{"compound": "Li_i in amorphous Ta2N", "system": "largest interstitial voids as initial sites, relaxed, arithmetic mean over sites", "method": "r²SCAN", "remark": "this method missed its lab check; a learned potential made the glass; the glass settled further at some sites; other atoms move most in some hops; single hops understate the barrier to diffusion", "barrier of the easiest single hop [eV]": 1.41, "solution energy at the easiest hop's saddle (against bulk Li) [eV]": 1.18}